| crystal | symmetry | system | method | vacuum work function [eV] |
|---|---|---|---|---|
| La2Pd5Si2 | P4/mmm | (103) surface | r2SCAN meta-GGA | 3.5 |
| BeRh2O4 | No. 227 | (111) facet | r2SCAN meta-GGA | 4.7 |